Computed values

Formula & System & Method & Atomic spin population (Voronoi partitioning) [electrons] \\
\hline
hexagonal BN & Be$_{B}$-B$_{N}$, at the measured lattice, charge 0, spin 1/2, about Cs symmetry, nucleus: N with 3 B at 1.41 to 1.46 Å, 2.66 Å from the atom with the most spin, mean of 2 alike & r2SCAN on HSE06 geometries & 0.032 \\